With DFT-r2SCAN, we obtain for monoclinic ordered InP0.75As0.25 in Cm, No. 8 a direction-averaged hole mass mh (harmonic mean) of 0.138 m₀.

With GW (G0W0@PBEsol), we obtain for orthorhombic TiGeO4 in Cmmm, No. 65 ((100) biaxial strain, ε = +1%) a calculated E_gap of 2.7 eV.